Computed values

crystal & symmetry & case & functional & V/N [Å3/atom] \\
\hline
Janus SnSSe & P3m1, #156 & -0.75% biaxial strain in the (0001) plane & PBE+D3(BJ) & 24 \\
B2 CoAl & Pm-3m & +1% uniaxial strain along [111] & EAM (force field) & 11 \\